Simulation summary

- calcium fluoride (P4/nmm): r2SCAN meta-GGA formation energy -4.15 eV per atom [measured: CaF2 (fluorite, Fm-3m): formation enthalpy -1219.6 kJ/mol (298.15 K)]
- Ca2ZrO3 (P1): r2SCAN meta-GGA formation energy -3.04 eV per atom
- InZr3N5 (P-1): r2SCAN meta-GGA formation energy -1.38 eV per atom
- Cs2SnGeCl6 (Fm-3m): HSEsol formation energy -1.47 eV per atom
- ZrSi2N4 (P6122): r2SCAN meta-GGA formation energy -1.27 eV per atom
- CaRuInGe2 (I4/mmm): r2SCAN meta-GGA formation energy -0.36 eV per atom
- Co3RhSi2 (R-3m): r2SCAN meta-GGA formation energy -0.43 eV per atom
- LaV3O6 (P6_3): r²SCAN+U formation energy -2.81 eV per atom
- Y4CoSi2 (C2/m): r2SCAN meta-GGA formation energy -0.53 eV per atom
- YMg2O2(PO4) (P-1): r²SCAN+rVV10 formation energy -3.13 eV per atom
- Tb3Cr3Te4 (Pm): r2SCAN meta-GGA formation energy -0.61 eV per atom
- FeScGeSe5 (R3m): r²SCAN+rVV10 formation energy -0.70 eV per atom
- Sc3ZrGeAs3 (Pm-3m): r2SCAN meta-GGA formation energy -1.32 eV per atom
- BiPt2O4 (I4_1/a): r2SCAN meta-GGA formation energy -0.86 eV per atom
- Mn5Fe2S8 (I4/mmm): r2SCAN meta-GGA formation energy -0.83 eV per atom
- Mg2Si2Te5S (P2): r²SCAN+rVV10 formation energy -0.43 eV per atom
- Co6Ir (I4/mmm): r2SCAN meta-GGA formation energy 0.15 eV per atom
- AcThFe4Ge4 (C2/m): r2SCAN meta-GGA formation energy -0.40 eV per atom
- AlTi4N3 (P6_3/mmc): r2SCAN meta-GGA formation energy -1.64 eV per atom
- Sr3Mo2Al3 (Cmcm): r2SCAN meta-GGA formation energy -0.18 eV per atom
- CuMnWO5F (Pna2_1): r²SCAN+U formation energy -1.92 eV per atom
- ZnAl2GeSe6 (P2): r²SCAN+rVV10 formation energy -0.76 eV per atom
- PrZn3 (Pnma): r2SCAN meta-GGA formation energy -0.36 eV per atom
- Sc2WN4 (Fmm2): r2SCAN meta-GGA formation energy -1.37 eV per atom
- NiHfTe4 (P21/m): r²SCAN+rVV10 formation energy -0.50 eV per atom
- B20 CoGe (P213): r2SCAN meta-GGA formation energy -0.02 eV per atom
- TbInSiO5 (C2/c): r²SCAN+rVV10 formation energy -3.04 eV per atom
- GaTaO2 (Cmcm): r2SCAN meta-GGA formation energy -2.03 eV per atom
- BiNi3O6 (R-3m): r²SCAN+U+rVV10 formation energy -0.85 eV per atom
- Mn3GeC (Pm-3m): r2SCAN meta-GGA formation energy -0.10 eV per atom
- Hf2VN4 (P-1), spin-paired calculation: r2SCAN meta-GGA formation energy -1.52 eV per atom
- KCo2N2 (I4/mcm): DFT (PBEsol) formation energy -0.09 eV per atom